Compound & Symmetry & Case & Method & Energy relative to the unstrained cell [meV/atom] & Uniaxial stress, positive in tension [GPa] \\
\hline
Co2 Fe3 Ni1 & Cmmm, no. 65 & +3% strain applied along the [100] axis & PET-OMat-S (machine-learned potential) & 3.380 & 2.566 \\
BaCuF4 & Cmc21 & -3% uniaxial strain along [001], other dimensions held & PET-OMAD-S (machine-learned potential) & 4.580 & -3.622 \\